monoclinic ordered HgSe0.5Te0.5 (space group C2/m) | DFT (LDA) | calculated E_gap: 0.0 eV